First-principles data

Crystal  Space group  System  Theory  Remark  Result
MgSi$_{0.75}$Ge$_{0.25}$P$_{2}$  I$\bar{4}$2d  disordered solid solution  HSE06 hybrid DFT  -  calculated band gap 2.0 eV
Cu$_{2}$Al$_{2}$Se$_{3}$S  C2  Mg replacing Cu  HSE06 hybrid DFT  further charges may be stable  transition level above valence band (+1/-1) 2.37 eV; transition level below conduction band (+1/-1) 0.09 eV